DFT-HSE06 run on ordered Ga0.875Al0.125As (F-43m), substitutional scandium impurity at the aluminum site, an ordered alloy, with the pure elements as reservoirs (remark: a hybrid suits this metal reservoir poorly; not checked against measurements) finished: formation energy with Fermi level in mid gap = -0.26 eV, most stable charge with Fermi level in mid gap = 0.00 e, formation energy with Fermi level at valence band top (charge 0) = -0.26 eV